Compound, Space group, Case, Theory, Work function Φ [eV]
Pd2Au3CuSn6(110) surface, No. 12, slab thickness = 8.2 Å, r2SCAN, 4.5